Computed values

formula  symmetry  functional  G [GPa]  Young's modulus [GPa]
Y5Cu6  Cmmm  r2SCAN  15  43